{"formula": "BaMgY2O5", "sg": "Immm", "xc": "GGA-PBEsol", "G_Hill [GPa]": 79.42, "modulus of elasticity (Hill average) [GPa]": 199.6, "isotropic Poisson ratio (VRH)": 0.257, "polycrystalline P-wave velocity [km s⁻¹]": 6.505, "transverse wave speed cT in a polycrystalline solid [km s⁻¹]": 3.723}
{"formula": "rhombohedral BaSrMn2F12", "sg": "R-3m, #166", "xc": "SevenNet-l3i5 (machine-learned potential)", "G_Hill [GPa]": 16.13, "modulus of elasticity (Hill average) [GPa]": 43.81, "c11 [GPa]": 67.77, "c12 [GPa]": 46.09, "c13 [GPa]": 33.04, "c33 [GPa]": 107.6}
{"formula": "Fe6Co5NiPt2", "sg": "Amm2", "xc": "EAM (force field)", "G_Hill [GPa]": 73.36, "modulus of elasticity (Hill average) [GPa]": 196.7, "Γ-point frequency of the computational cell's topmost phonon branch [cm-1]": 328.8, "excess enthalpy over a mechanical mixture of I4mm Fe3Co3Pt and I4mm Fe3Ni3Pt [meV per atom]": -0.110, "isotropic Poisson ratio (VRH)": 0.340, "polycrystalline P-wave velocity [km s⁻¹]": 5.213}
{"formula": "orthorhombic Ta5Re6Si", "sg": "Cmmm, #65", "xc": "PET-MAD-S 1.6 (machine-learned potential)", "G_Hill [GPa]": 113.4, "modulus of elasticity (Hill average) [GPa]": 288.2, "Γ-point frequency of the computational cell's topmost phonon branch [cm-1]": 232.7, "isotropic Poisson ratio (VRH)": 0.271, "polycrystalline P-wave velocity [km s⁻¹]": 4.462, "transverse wave speed cT in a polycrystalline solid [km s⁻¹]": 2.503}
{"formula": "triclinic NiCO5", "sg": "P1, #1", "xc": "rVV10", "G_Hill [GPa]": 18.20, "modulus of elasticity (Hill average) [GPa]": 47.09, "isotropic Poisson ratio (VRH)": 0.294}
{"formula": "tetragonal Zr5Ti4Ir4", "sg": "I4/m, #87", "xc": "PET-OMat-S (machine-learned potential)", "G_Hill [GPa]": 33.93, "modulus of elasticity (Hill average) [GPa]": 94.37, "c11 [GPa]": 174.9, "c12 [GPa]": 142.4, "c13 [GPa]": 118.2, "c33 [GPa]": 187.8}
{"formula": "rhombohedral Zr2V3Ir", "sg": "R-3m, #166", "xc": "HSE06 hybrid DFT", "G_Hill [GPa]": 85.78, "modulus of elasticity (Hill average) [GPa]": 225.0, "c11 [GPa]": 293.2, "c12 [GPa]": 132.1, "c13 [GPa]": 153.1, "c33 [GPa]": 334.5}
{"formula": "tetragonal VRu3Ge2", "sg": "P4/mmm, #123", "xc": "PET-OMat-S (machine-learned potential)", "G_Hill [GPa]": 77.13, "modulus of elasticity (Hill average) [GPa]": 206.4, "c11 [GPa]": 326.1, "c12 [GPa]": 135.3, "c13 [GPa]": 166.8, "c33 [GPa]": 329.5}
{"formula": "Ga2GeTe", "sg": "I-42d", "xc": "PET-OMat-S+D3(BJ) (machine-learned potential)", "G_Hill [GPa]": 27.41, "modulus of elasticity (Hill average) [GPa]": 69.37, "c11 [GPa]": 73.52, "c12 [GPa]": 38.06, "c13 [GPa]": 36.41, "c33 [GPa]": 74.40}
{"formula": "tetragonal Ir3Ga2Al", "sg": "P4/mmm, #123", "xc": "PET-MAD-S 1.6 (machine-learned potential)", "G_Hill [GPa]": 85.32, "modulus of elasticity (Hill average) [GPa]": 224.8, "c11 [GPa]": 295.6, "c12 [GPa]": 160.1, "c13 [GPa]": 162.3, "c33 [GPa]": 288.3}
{"formula": "rhombohedral Ru2IrCo2", "sg": "R3m, #160", "xc": "r2SCAN meta-GGA", "remark": "doubtful", "G_Hill [GPa]": 145.7, "modulus of elasticity (Hill average) [GPa]": 362.5, "c11 [GPa]": 487.2, "c12 [GPa]": 128.3, "c13 [GPa]": 108.0, "c33 [GPa]": 460.9}
{"formula": "SrNi2Si2", "sg": "I4/mmm", "xc": "MACE-MPA-0 (machine-learned potential)", "G_Hill [GPa]": 46.58, "modulus of elasticity (Hill average) [GPa]": 112.6, "c11 [GPa]": 161.7, "c12 [GPa]": 17.45, "c13 [GPa]": 41.49, "c33 [GPa]": 77.83}
{"formula": "hexagonal Mg2RhSi", "sg": "P6_3/mmc, #194", "xc": "MACE-MPA-0 (machine-learned potential)", "G_Hill [GPa]": 60.40, "modulus of elasticity (Hill average) [GPa]": 150.4, "c11 [GPa]": 197.7, "c12 [GPa]": 95.19, "c13 [GPa]": 41.93, "c33 [GPa]": 153.2}
{"formula": "tetragonal Zr4Ta4Rh", "sg": "I4/mmm, #139", "xc": "PET-OMat-S (machine-learned potential)", "G_Hill [GPa]": 18.90, "modulus of elasticity (Hill average) [GPa]": 54.17, "c11 [GPa]": 164.0, "c12 [GPa]": 109.1, "c13 [GPa]": 127.6, "c33 [GPa]": 152.9}
{"formula": "monoclinic Cu3Ag4AuAl", "sg": "Cm, #8", "xc": "PET-OMat-S (machine-learned potential)", "G_Hill [GPa]": 25.42, "modulus of elasticity (Hill average) [GPa]": 70.70, "Γ-point frequency of the computational cell's topmost phonon branch [cm-1]": 227.1, "excess enthalpy over a mechanical mixture of Cm Ag4Au4Al and Cm Cu4Ag4Al [meV per atom]": -4.182, "isotropic Poisson ratio (VRH)": 0.390, "polycrystalline P-wave velocity [km s⁻¹]": 3.749}
{"formula": "tetragonal SrAg2GaGe", "sg": "I4mm, #107", "xc": "MACE-MPA-0 (machine-learned potential)", "G_Hill [GPa]": 23.31, "modulus of elasticity (Hill average) [GPa]": 61.21, "c11 [GPa]": 92.91, "c12 [GPa]": 25.23, "c13 [GPa]": 45.91, "c33 [GPa]": 70.90}
{"formula": "Rh4As4Te3Se", "sg": "R3", "xc": "HSE06 hybrid DFT", "G_Hill [GPa]": 90.57, "modulus of elasticity (Hill average) [GPa]": 223.2, "excess enthalpy over a mechanical mixture of P213 RhAsTe and P213 RhAsSe [meV per atom]": 18.66, "isotropic Poisson ratio (VRH)": 0.232, "polycrystalline P-wave velocity [km s⁻¹]": 5.513, "transverse wave speed cT in a polycrystalline solid [km s⁻¹]": 3.256}
{"formula": "cubic BaSrAgBi", "sg": "F-43m, #216", "xc": "GGA-PBEsol", "G_Hill [GPa]": 19.35, "modulus of elasticity (Hill average) [GPa]": 48.64, "c11 [GPa]": 62.16, "c12 [GPa]": 18.94, "c44 [GPa]": 17.97, "isotropic Poisson ratio (VRH)": 0.257}
{"formula": "Hf3TiC4", "sg": "Cmce", "xc": "PET-OMat-S (machine-learned potential)", "G_Hill [GPa]": 138.9, "modulus of elasticity (Hill average) [GPa]": 342.5, "Γ-point frequency of the computational cell's topmost phonon branch [cm-1]": 679.4, "excess enthalpy over a mechanical mixture of P63/mmc TiC and P63/mmc HfC [meV per atom]": 29.34, "isotropic Poisson ratio (VRH)": 0.233, "polycrystalline P-wave velocity [km s⁻¹]": 6.208}
{"formula": "tetragonal Ni12In2AlGa", "sg": "I4/mmm, #139", "xc": "SevenNet-l3i5 (machine-learned potential)", "G_Hill [GPa]": 58.36, "modulus of elasticity (Hill average) [GPa]": 157.1, "Γ-point frequency of the computational cell's topmost phonon branch [cm-1]": 305.2, "excess enthalpy over a mechanical mixture of P4/mmm Ni6InGa and P4/mmm Ni6InAl [meV per atom]": 0.771, "isotropic Poisson ratio (VRH)": 0.346, "polycrystalline P-wave velocity [km s⁻¹]": 5.316}
{"formula": "monoclinic ordered Ba0.5Sr0.5Si2", "sg": "P2/m, #10", "xc": "PET-MAD-S 1.6 (machine-learned potential)", "G_Hill [GPa]": 32.67, "modulus of elasticity (Hill average) [GPa]": 80.97, "excess enthalpy over a mechanical mixture of P-3m1 BaSi2 and P-3m1 SrSi2 [meV per atom]": 4.767, "isotropic Poisson ratio (VRH)": 0.239, "polycrystalline P-wave velocity [km s⁻¹]": 5.004, "transverse wave speed cT in a polycrystalline solid [km s⁻¹]": 2.930}
{"formula": "cubic NiPt3Cu12", "sg": "Im-3m, #229", "xc": "EAM (force field)", "G_Hill [GPa]": 56.92, "modulus of elasticity (Hill average) [GPa]": 152.4, "Γ-point frequency of the computational cell's topmost phonon branch [cm-1]": 281.7, "excess enthalpy over a mechanical mixture of Pm-3m PtCu3 and Pm-3m NiCu3 [meV per atom]": 2.515, "isotropic Poisson ratio (VRH)": 0.339, "polycrystalline P-wave velocity [km s⁻¹]": 4.319}
{"formula": "YSc4AlN6", "sg": "P3m1", "xc": "GGA-PBEsol", "G_Hill [GPa]": 144.4, "modulus of elasticity (Hill average) [GPa]": 351.6, "c11 [GPa]": 399.6, "c12 [GPa]": 119.5, "c13 [GPa]": 98.50}
{"formula": "orthorhombic Ti2NbCo", "sg": "Cmmm, #65", "xc": "PET-OMat-S (machine-learned potential)", "G_Hill [GPa]": 39.70, "modulus of elasticity (Hill average) [GPa]": 109.3, "isotropic Poisson ratio (VRH)": 0.377, "polycrystalline P-wave velocity [km s⁻¹]": 5.479, "transverse wave speed cT in a polycrystalline solid [km s⁻¹]": 2.439, "θD^el [K]": 329.3}